Compound & Symmetry & Case & Functional & Remark & Result \\
\hline
MgCl$_2$ (10$\bar{1}$4) & - & reaction Mg(dmae)2* → Mg vacancy + Mg(dmae)2(g) (dmae = 2-dimethylaminoethoxide) at a top Mg atom (originally bonded to 5 Cl), 1.56 nm² cell & r2SCAN+rVV10 & not checked against measurements & desorption energy (E$_{des}$) of the etch product 4.73 eV \\
HfSiO$_4$ & I4$_1$/amd & substitutional Ti impurity at the Hf site adjacent to a vacant O site, charge +2, atom: Ti with 7 O at 1.86 to 2.33 Å, part of the defect & r2SCAN ΔSCF & such values missed their lab check, which had only other elements; less sure, as charge may have moved towards the hole & Ti 2p core-level binding energy shift relative to substitutional Ti on the Hf site in charge state 0 0.58 eV; final-state component of the Ti 2p CLS (vs. Ti_Hf with q = 0) 0.05 eV \\
3C-SiC & F-43m & B on Si's site next to C on Si's site, 3C polytype, charge 0, Cs symmetry, local vibrational mode: the 4th highest of 6, mostly of atoms other than the defect's C and B, in a phonon gap & DFT (r2SCAN) & its lab check passed, but had no case like this & ¹²C→¹³C isotope shift of the harmonic frequency for the defect's C atom -1.3 1/cm; harmonic frequency shift on substituting ¹³C for ¹²C at a neighbouring site 1.68 Å from the defect C atom -7.6 1/cm \\
rhombohedral LaAlO3 & R-3c & Hf on Al's site & DFT (r2SCAN) & - & unpaired-electron count n$_{unp}$ at a net charge of +1 0.0; unpaired-electron count n$_{unp}$ at a net charge of 0 1 \\
hydroxylated monoclinic HfO2(-111), with 2.3 terminal OH and 2.3 bridging OH per nm² & - & Cl atom (bonded to Hf, and to Hf of the surface) of intact adsorbed HfCp2Cl2, coverage 0.76 per nm² & PBEsol ΔSCF on r2SCAN+rVV10 geometries & not checked against measurements & core-level Cl 2p3/2 binding-energy shift (relative to Cl bonded to Hf in gaseous HfCp2Cl2) -0.81 eV \\
H interstitial in an amorphous In-Ge mixed oxide (In:Ge = 5:1 by moles of metal) & - & 155-atom sample no. 4 & DD-PBE0 + transition-state theory with r2SCAN prefactors & a learned potential made the glass; the activation energy is too high, to judge by measurements on In-Ga-Zn oxides & Arrhenius E$_a$ of defect diffusivity D, charge +1, 100–400 °C 1.12 eV; log10 of the frequency factor D$_0$ for diffusion in cm²/s, charge +1, 100–400 °C -1.9 \\
non-crystalline Al$_2$O$_3$ carrying 7.2 OH per nm² of surface & - & W atom (in F5W; bonded to 5 F, and to O of the surface) of the adsorbed product of the step O-H* + WF6 → O-WF5* + HF, coverage 0.90 per nm² & r2SCAN on r2SCAN+rVV10 geometries & one small patch, and a learned potential made the glass; the surface is metastable, as it has a lower form; the product may have lower forms; less sure, as electrons probably drifted into a level that the hole pulls down & net Bader charge of the core-ionized tungsten atom, core-hole charge included 3.18 e; change in adsorbate Bader electron population from the ground state to the core-hole state (overestimates electron transfer) 0.44 \\
pristine (111) facet of Pt & - & ordered monolayer of the phosphonic acid C12H11O3P (R-PO(OH)2 → RPO3H* + ½ H2, R = biphenyl-4-yl), 5 molecules per nm², 2 per cell & rev-vdW-DF2 & this kind of calculation missed its lab check; such tilts were far too large; includes a rearrangement of the surface & average angle between the molecular tails and the surface normal 3.5 deg \\
zincite (ZnO) & - & substitutional Ag impurity at the Zn site adjacent to a vacant O site, charge +2, spin 1/2, about Cs symmetry, nucleus: Zn with 4 O at 1.95 to 2.00 Å, 3.07 Å from the atom with the most spin, mean of 2 alike & hybrid DFT (HSE06) & the isotropic part lacks core polarization & ⁶⁷Zn isotropic hyperfine interaction A$_{iso}$ -6.02 MHz; axial component (A∥ − A$_{iso}$)/2 of the ⁶⁷Zn hyperfine tensor 0.84 MHz \\
the aqueous cleavage of the Hf-O bond of HfF3-OHf(OH)3 (a cluster model of HfO2) by HCl & - & 3 further explicit waters, etchant at 1 mol/L, its parts already together, a path on which the metal first binds the new group & ωB97M-V/SMD//B3LYP-D4 & this method missed its lab check; the metal has fewer neighbors than in many solids, so may react far more easily than its film; the metal may hold too few waters; ωB97M-V's barriers on metals are below measured ones; forms with a further bridge, which can be much lower, were left out & in vacuo electronic energy contribution to the free energy of activation at 25 °C 74.9 kJ/mol; continuum solvation component of the Gibbs free energy barrier at 25 °C -7.7 kJ/mol; zero-point vibrational energy (ZPVE) contribution to the Gibbs energy of activation at 25 °C -2.2 kJ/mol; thermal enthalpy component of the free energy barrier at 25 °C -1.3 kJ/mol; entropy correction (-TΔS) to the Gibbs activation energy at 25 °C 2.1 kJ/mol \\
zinc-blende BP & F-43m & Ti on B's site & DD-RSH-CAM & - & nearest-neighbor Ti-P distance (charge state -1) 2.24 angstrom; Δr(Ti) from the lattice site, q = -1 1.48 angstrom \\
AlH(CH$_3$)$_2$* → AlH(CH$_3$)* + CH$_3$* on Cl-precovered (5.9 nm⁻²) Al/Rh-terminated RhAl(110) & - & 1.01 nm² cell & r2SCAN+rVV10//rev-vdW-DF2 & this method puts whole depositions too far uphill; a bond is so stretched that an adsorbate may be little more than its pieces; the layer rearranges into a higher form than its reference, and a lower one may exist; it may split as it lands & ΔE$_{rxn}$ (species adsorbed separately) -0.01 eV \\
W on Ni's site in amorphous Ni50Zr50 & - & mean over sites & DFT (r2SCAN) & this method missed its lab check; a learned potential made the glass; only 1 site gave a value; sites were chosen for an easy hop of the host's atom & vacancy-mechanism activation energy referenced to Ni self-diffusion, ΔE$_m$ − E$_b$ with E$_b$ positive for attraction 0.20 eV \\
the reaction AlHCl2* → AlCl2* + H* on Co(0001) & - & - & harmonic transition-state theory on rev-vdW-DF2 & this method missed its lab check on barriers; no saddle, as the path falls straight to the products & base-10 logarithm of the per-site reverse rate constant in s⁻¹ at 300 °C and unit coverages 7.5; log₁₀ of the surface reaction probability per collision from the gas phase at 300 °C 0.0 \\
pristine tungsten (110) substrate & - & O atom (in OH; bonded to H, and to 2 W of the surface; donating an H bond to O) of reacted BuPO3H2 (split into C4H10O2P (on W) and OH (on W)), coverage 0.67 per nm² & RPBE ΔSCF on r2SCAN+rVV10 geometries & its lab check passed, but had no case like this; other products may be lower & O 1s binding energy (referenced to the Fermi level, calibrated to one measured line) 531.41 eV \\
fluorinated rutile GeO2(110), with 5.6 terminal F and 5.6 bridging F per nm² & - & etch step *GeF + HCl(g) → *GeF-Cl + H (on 1 O) (HCl splitting its H-Cl bond), 1.07 nm² cell & rev-vdW-DF2//r2SCAN+rVV10 & not checked against measurements; sensitive to the slab's thickness & energy of adsorption before reaction (negative = favourable) -0.23 eV \\
gaseous GaMe2(dmae) & - & name: (2-dimethylaminoethoxo)dimethylgallium & G0W0@ωB97X-D3(BJ)//ωB97X-D3(BJ) & not checked against measurements & binding energy of occupied level 20 counted down from the HOMO, degenerate levels counted once 24.6 eV; binding energy of occupied level 21 counted down from the HOMO, degenerate levels counted once 24.6 eV; binding energy of occupied level 22 counted down from the HOMO, degenerate levels counted once 29.1 eV; binding energy of occupied level 23 counted down from the HOMO, degenerate levels counted once 30.0 eV \\
O absorbed interstitially just beneath the TiSi(210) surface with Si/Ti termination & - & axes b < c < a, the most weakly bound atom of an adsorbed layer of 10.3 O atoms/nm² (10 per cell), with the others left on the surface, most stable site up to 2.15 Å deep & rev-vdW-DF2 & - & largest O-induced displacement of a host atom (all O atoms in the cell combined) 0.96 angstrom; substrate deformation energy per supercell caused by all its O atoms 3.85 eV \\
a-InGaO (In:Ga = 1:2) & - & In atom (bonded to 5 O; 3.76 Å from the defect) at an O vacancy (charge +2; the missing O was bonded to 2 In and 1 Ga; nearest metals In at 2.2 Å, In at 2.3 Å, Ga at 2.8 Å, Ga at 3.3 Å and Ga at 3.5 Å) & DFT (r2SCAN) & such values missed their lab check, which had only other elements; a learned potential made the glass; includes a lasting rearrangement of the glass & ¹¹⁵In quadrupole coupling C_Q (eQV_zz/h) 205 MHz; η (EFG) 0.68 \\
anatase TiO2 & I41/amd & Mg on Ti's site next to N on O's site, charge 0, spin 1/2, about Cs symmetry, nucleus: O with 1 N at 1.36 Å and 3 Ti at 2.06 to 2.60 Å, 1.36 Å from the atom with the most spin & r2SCAN on HSE06 geometries & in a test radical the isotropic part was over 25% off the all-electron value & isotropic part of the ¹⁷O hyperfine tensor -46.3 MHz; ¹⁷O anisotropic HFCC A$_{aniso}$ (A∥ = A$_{iso}$ + 2A_aniso) -51.8 MHz \\
the gas-phase protolysis MoOCl3 + (CH3)2NNH2 → MoO(CH3N(CH3)NH)Cl2 + HCl & - & - & ωB97M-V//ωB97X-D3(BJ) & this method missed its lab check on transition metals' reaction enthalpies & 298 K reaction enthalpy -53.4 kJ/mol; ΔG$_{rxn}$ (100 °C, 1 bar) -34.9 kJ/mol; ΔG$_{rxn}$ (200 °C, 1 bar) -30.3 kJ/mol; ΔG$_{rxn}$ (300 °C, 1 bar) -25.9 kJ/mol; ΔG$_{rxn}$ (400 °C, 1 bar) -21.7 kJ/mol \\
Os$_2$Al$_3$ & I4/mmm & freestanding 2.12-nm-thick (001)-oriented thin film, 15 atomic layers, both faces Al-terminated and cut 1.26 Å above the next Os layer, 300 K, current along [010] & RPBE on rescaled r2SCAN geometries & not checked against measurements & width-normalized ballistic conductance at ΔE$_F$ = -0.2 eV 19.6 G₀/nm; width-normalized ballistic conductance at ΔE$_F$ = -0.1 eV 16.2 G₀/nm; width-normalized ballistic conductance at ΔE$_F$ = +0.1 eV 12.7 G₀/nm; width-normalized ballistic conductance at ΔE$_F$ = +0.2 eV 11.6 G₀/nm \\
aqueous cleavage of the Si-O bond of SiF-O at a corner of the prism Si6O9, on the edge between its two triangles, whose other corners bear H (a cluster model of SiO2) by HF with H3O⁺ & - & 3 further explicit waters, etchant at 1 mol/L, its parts already together, associative path & r2SCAN-D4/SMD//B3LYP-D4 & this method missed its lab check & free energy of the pre-reaction complex with respect to the isolated reactants at 25 °C 37.1 kJ/mol; relative Gibbs energy of TS1 (Si-F bond forming and H transfer, 25 °C, separated reactants taken as zero) 55.2 kJ/mol; Gibbs free energy change for forming the intermediate adduct from the separated reactants at 25 °C 46.4 kJ/mol; ΔG$_{TS2}$ (Si-O breaking + H transfer, T = 25 °C, relative to the free reactants) 66.3 kJ/mol; relative free energy of the product complex (PC) at 25 °C, with the sum of the isolated reactants set to zero 19.6 kJ/mol \\
MgZn$_7$Se$_8$ & F$\bar{4}$3m & substitutional Ge impurity at the Zn site, an ordered alloy, on the 4b site with 4 Se neighbours at a mean 2.47 Å & DFT (r2SCAN) & - & Bader charge on Ge for defect charge state q = +2 1.06 e; Bader charge on Ge for defect charge state q = +1 0.83 e; Bader charge on Ge for defect charge state q = 0 0.73 e \\